Ag1 Te2 Y1 (P-421m) / DFT-HSE06 / calculated least direct gap 1.48 eV / calculated band gap with spin-orbit coupling 1.39 eV
Ga1 Re1 W2 (P4/nmm) / DFT-r2SCAN / magnetic moment 0.0 μB per atom